DFT results

Formula  Space group  Theory  E_onset (direct absorption, α = 1/μm) [eV]  Computed absorption onset relative to the band gap [eV]  E_onset (direct absorption, α = 10/μm) [eV]  Direct absorption coefficient at 589 nm [per μm]  Theoretical maximum power conversion efficiency of a 0.5 μm thick solar cell from direct absorption [%]
RbSrCrCl₆  P3̄1c, trigonal  r2SCAN+U+rVV10 shifted to the HSE06 gap  4.41  0.05  5.00  0.00  0.0